formula; space group; case; functional; result
Ir2Sn2Zn; No. 164; neutral carbon at an interstitial site, 30-atom cell; LDA; N(E) within ~0.4 eV of E_F 0.321 states/eV per atom
AlCTaTi; No. 187; -; r2SCAN+rVV10; N(E) within ~0.4 eV of E_F 0.318 states/eV per atom
Co4Si5; No. 11; gold-for-cobalt substitution (site 1 of 4), 1 in 16; PBEsol; N(E) within ~0.4 eV of E_F 0.312 states/eV per atom
NbMo7; P4/mmm; V substituting for Mo (site 1 of 4), 1 in 28; HSE06; N(E) within ~0.4 eV of E_F 0.390 states/eV per atom
La2CoPt3Ge4; C222; Au substituting for Pt (4-fold site), 1 in 9; HSE06; "N(E) within ~0.4 eV of E_F 0.371 states/eV per atom; spin polarisation of the electronic states near the Fermi level -7.69 %; net spin magnetic moment per cell 5.649 μB; maximum local spin moment 1.941 μB"
TiMo2NbTe7Se; Pm; -; rev-vdW-DF2; "N(E) within ~0.4 eV of E_F 0.698 states/eV per atom; mixing enthalpy with respect to Pmm2 TiMo2NbSe8 and Pmm2 TiMo2NbTe8 11.33 meV per atom"
In3GaTe4; Cmmm; -; PBEsol; N(E) within ~0.4 eV of E_F 0.422 states/eV per atom
SrMg4AgZn2; R-3m; In substituting for Ag, 1 in 4; HSE06; N(E) within ~0.4 eV of E_F 0.375 states/eV per atom